Within SCAN, a neutral Rh monovacancy (V_Rh) (site 1 of 3) in monoclinic Al2 Rh1 Ru1 in Pm, No. 6 (supercell size: 24 atoms) (remark: doubtful) is found to have a N(E) within ~0.4 eV of EF of 0.332 states/eV per atom. Within PET-MAD-S 1.6 (machine-learned potential), PtZnGa8 in C222 is found to have a mean atomic volume of 18.5 A^3/atom.